orthorhombic W2Pd2TiHf (Imm2), uniaxial strain ∥ [010]: +1.5%
functional: mBEEF
N(E) within ~0.2 eV of EF: 1.009 states/eV per atom
total energy per atom referenced to zero strain: 3.324 meV atom⁻¹
applied uniaxial stress (σ > 0 for tension): 3.854 GPa

YScC (P2/m), +0.8% uniaxial strain along [010]
functional: hybrid DFT (HSE06)
N(E) within ~0.2 eV of EF: 0.444 states/eV per atom
total energy per atom referenced to zero strain: 0.609 meV atom⁻¹
applied uniaxial stress (σ > 0 for tension): 1.319 GPa

tetragonal AgCd (I41/amd), lattice fixed to that of AuAg
functional: DFT (PBEsol)
N(E) within ~0.2 eV of EF: 0.273 states/eV per atom
average vF: 13.60 10⁵ m/s
direction-averaged Drude plasma frequency: 9.496 eV
basal-plane Drude plasma energy ħω_p: 9.493 eV
Drude plasma energy ħω_p along the c axis: 9.502 eV
ρ × λ (directional average): 8.164 10⁻¹⁶ Ω m²

hexagonal AlNi2W (P63/mmc)
functional: WC
N(E) within ~0.2 eV of EF: 0.734 states/eV per atom

trigonal SnTaZrSe6 (P3m1)
functional: HSE06+D3(BJ)
N(E) within ~0.2 eV of EF: 0.242 states/eV per atom
G_VRH: 31.48 GPa
Young's modulus (Voigt–Reuss–Hill average): 76.99 GPa
C11: 133.5 GPa
C12: 31.81 GPa
C13: 15.01 GPa

BaAgO2 (Cmcm)
functional: DFT (PBEsol)
N(E) within ~0.2 eV of EF: 0.784 states/eV per atom

rhombohedral ZnRh2Ba2 (R-3m)
functional: DFT (r2SCAN)
remark: doubtful
N(E) within ~0.2 eV of EF: 0.603 states/eV per atom

cubic Pt4LaBa (F-43m), lattice fixed to that of CaLaPt4
functional: HSE03
N(E) within ~0.2 eV of EF: 0.554 states/eV per atom

rhombohedral Cu2LiBa (R3m)
functional: WC
N(E) within ~0.2 eV of EF: 0.677 states/eV per atom
average vF: 3.132 10⁵ m/s

Zr2AgIn (Cmmm)
functional: AM05
N(E) within ~0.2 eV of EF: 0.892 states/eV per atom
average vF: 4.398 10⁵ m/s

Ti3SiC (Pm-3m), on the lattice of Ti3GaC
functional: SG4
N(E) within ~0.2 eV of EF: 0.994 states/eV per atom

MgGa3 (P4/mmm)
functional: rSCAN
N(E) within ~0.2 eV of EF: 0.326 states/eV per atom
average vF: 13.27 10⁵ m/s

rhombohedral La2Ca3 (R-3m), P = 8 GPa
functional: hybrid DFT (HSE06)
N(E) within ~0.2 eV of EF: 0.877 states/eV per atom

orthorhombic VMo2ZrSi4 (Pmm2)
functional: DFT (PBEsol)
N(E) within ~0.2 eV of EF: 0.604 states/eV per atom
G_VRH: 58.73 GPa
Young's modulus (Voigt–Reuss–Hill average): 158.6 GPa
Poisson's ratio (Voigt–Reuss–Hill average): 0.350
longitudinal sound velocity vl (polycrystalline): 6.375 km/s
aggregate shear-wave velocity VS: 3.061 km/s

rhombohedral Cd2Sn2SSe3 (R3m), lattice fixed to that of Sn2Ge2SSe3
functional: DFT (PBEsol)
remark: doubtful: it relaxed to a cell whose proportions differ from the given one's by over 8%
N(E) within ~0.2 eV of EF: 0.046 states/eV per atom

monoclinic Ti2Ta2CN3 (Pm)
functional: LAK
N(E) within ~0.2 eV of EF: 0.283 states/eV per atom
spin polarisation near the Fermi level: -3.61 %
maximum local spin moment: 0.732 μB

ZrAl3-type InPd3, uniaxial strain ∥ [001]: -1%
functional: DFT (r2SCAN)
N(E) within ~0.2 eV of EF: 0.301 states/eV per atom
total energy per atom referenced to zero strain: 0.352 meV atom⁻¹
applied uniaxial stress (σ > 0 for tension): -0.714 GPa

TaWCr2 (Fm-3m)
functional: HSEsol
N(E) within ~0.2 eV of EF: 0.532 states/eV per atom
average vF: 5.831 10⁵ m/s

hexagonal Zn6HfSc2 (P6/mmm)
functional: optB88-vdW
N(E) within ~0.2 eV of EF: 0.741 states/eV per atom

hexagonal InNi2Ag (P63/mmc), lattice fixed to that of MgNi2In
functional: WC
remark: doubtful: the average over energy may be far from the value at the Fermi level itself, and can even change the other way
N(E) within ~0.2 eV of EF: 0.660 states/eV per atom

tetragonal V2Ti2GeSi (P4mm)
functional: rev-vdW-DF2
N(E) within ~0.2 eV of EF: 0.576 states/eV per atom

orthorhombic RuNb3 (Immm)
functional: hybrid DFT (HSE06)
N(E) within ~0.2 eV of EF: 0.463 states/eV per atom
average vF: 6.283 10⁵ m/s

rhombohedral In4Au2Ni (R-3m)
functional: r²SCAN+rVV10
N(E) within ~0.2 eV of EF: 0.392 states/eV per atom

trigonal Ge4Si3C (P3m1)
functional: hybrid DFT (HSE06)
N(E) within ~0.2 eV of EF: 0.043 states/eV per atom

orthorhombic Ni2Ca3O5 (Immm)
functional: DFT (r2SCAN)
N(E) within ~0.2 eV of EF: 0.236 states/eV per atom
maximum local spin moment: 0.000 μB

cubic CuTi3 (Pm-3n)
functional: DFT (r2SCAN)
remark: doubtful: the average over energy may be far from the value at the Fermi level itself, and can even change the other way
N(E) within ~0.2 eV of EF: 1.137 states/eV per atom

tetragonal CuRu2Sc3 (P4/mmm)
functional: DFT (PBEsol)
N(E) within ~0.2 eV of EF: 0.580 states/eV per atom
G_VRH: 56.81 GPa
Young's modulus (Voigt–Reuss–Hill average): 148.9 GPa
C11: 238.1 GPa
C12: 80.71 GPa
C13: 90.79 GPa

rhombohedral WVO2 (R-3m)
functional: DFT (PBEsol)
N(E) within ~0.2 eV of EF: 0.588 states/eV per atom
average vF: 3.594 10⁵ m/s

tetragonal NbHf3CN2 (I4mm)
functional: SG4
N(E) within ~0.2 eV of EF: 0.364 states/eV per atom

cubic Al3CdN (Pm-3m), lattice fixed to that of CdSc3N
functional: HISS
N(E) within ~0.2 eV of EF: 0.481 states/eV per atom

cubic GaAu2Mn (Fm-3m)
functional: r²SCAN+rVV10
N(E) within ~0.2 eV of EF: 0.361 states/eV per atom
average vF: 9.370 10⁵ m/s
spin polarisation near the Fermi level: -22.85 %
maximum local spin moment: 4.205 μB

tetragonal PdBaSi3 (I4mm)
functional: DFT (PBEsol)
N(E) within ~0.2 eV of EF: 0.361 states/eV per atom
direction-averaged Drude plasma frequency: 4.901 eV
basal-plane Drude plasma energy ħω_p: 5.380 eV
Drude plasma energy ħω_p along the c axis: 3.762 eV
ρ × λ (directional average): 15.45 10⁻¹⁶ Ω m²
ρλ figure of merit for basal-plane transport: 13.23 10⁻¹⁶ Ω m²